DFT results

r2SCAN meta-GGA gives a (01-18) slab of rhombohedral Lu2Sc2SiBiTe2 (space group R-3m) a workfunction of 3.5 eV. r2SCAN+U predicts that orthorhombic Cu2TlCsO2 (space group Pmn2_1) has an atomic volume of 22 A^3/atom.